the reaction NiCl2* + SiH3* → NiCl* + SiH3Cl* on Ni-terminated δ-Ni2Si(100) (axes b < a < c) was studied in optB88-vdW//rev-vdW-DF2 (remark: the same calculation in rev-vdW-DF2 missed its lab check; further bonds break past the saddle), where its activation barrier from the separately adsorbed reactants equals 0.92 eV.

the elementary step cyclo[C(CHCH2)CHCHCHCHCH]* + O* -> cyclo[C(CHCH)CHCHCHCHCH]* + OH* on the Mo(110) surface was studied in RPBE//rev-vdW-DF2, where its activation barrier from the separately adsorbed reactants equals 1.44 eV.

the reaction Ru(C6H6)(chd)* + O* → Ru(cyclo[CH2CHCHCHCHCH])(C6H6)* + OH* on Ru(10-15) (chd: 1,3-cyclohexadiene) was studied in optB88-vdW//rev-vdW-DF2 (remark: the same calculation in rev-vdW-DF2 missed its lab check), where its activation barrier from the separately adsorbed reactants equals 1.85 eV.

Within rev-vdW-DF2, the surface step N2H4* + Cl* → NH2NH* + HCl* on the (111) face of nickel (remark: this method missed its lab check; probably too high; only an estimate, as no saddle converged) is found to have an activation barrier from the separately adsorbed reactants of 1.36 eV.

the reaction Ir(EtCp)(chd)* + O* → Ir(chd)* + cyclo[C(CH2CH3)(O)CHCHCHCH]* on Ir(111) (chd: 1,3-cyclohexadiene) was studied in rev-vdW-DF2 (remark: this method missed its lab check; the path may rise further; only an estimate, as no saddle converged), where its activation barrier from the separately adsorbed reactants equals 0.99 eV.

the step NH2* + O* → NH* + OH* on TaSi2(10-12) with Si termination was studied in RPBE//rev-vdW-DF2 (remark: the surface itself rearranges; the barrier may be too low, as DFT didn't follow the whole path), where its activation barrier from the separately adsorbed reactants equals 1.06 eV.

Within RPBE//rev-vdW-DF2, Al-to-Ti transfer of CH3CH(CH2)CH3 on Al-terminated Al3Ti(110) (Al(CH3CH(CH2)CH3)3I* + TiI3* → Al(CH3CH(CH2)CH3)2I* + Ti(CH3CH(CH2)CH3)I3*) (remark: only an estimate, as no saddle converged) is found to have an activation barrier from the separately adsorbed reactants of 1.62 eV.

the reaction Ti(CH3CH(CH2)CH3)Cl3* + H* → TiCl3* + CH3CH(CH3)CH3* on Al-terminated γ-TiAl(110) was studied in optB88-vdW//rev-vdW-DF2 (remark: the same calculation in rev-vdW-DF2 missed its lab check; a much lower path may exist), where its activation barrier from the separately adsorbed reactants equals 1.30 eV.

the reaction CH3N(CH2)CH2C(CH2)O* + O* → CH2N(CH2)CH2C(CH2)O* + OH* on Cu(111) was studied in RPBE//rev-vdW-DF2, where its activation barrier from the separately adsorbed reactants equals 0.42 eV.

Within RPBE//rev-vdW-DF2, the reaction MoI2* + H* → MoI* + HI* on Si-terminated tetragonal MoSi2(112) (remark: the saddle has no imaginary mode on a rigid slab) is found to have an activation barrier from the separately adsorbed reactants of 1.83 eV.

the reaction MoO2(NH)Cl2* + H* → MoO2(NH)Cl* + HCl* on Mo/N-terminated β-Mo2N(001) was studied in optB88-vdW//rev-vdW-DF2 (remark: the same calculation in rev-vdW-DF2 missed its lab check; only an estimate, as no saddle converged), where its activation barrier from the separately adsorbed reactants equals 2.04 eV.

the surface step NH3* + O* → NH2* + OH* on the (110) face of tungsten was studied in RPBE//rev-vdW-DF2 (remark: a lower minimum lies just before the saddle), where its activation barrier from the separately adsorbed reactants equals 1.09 eV.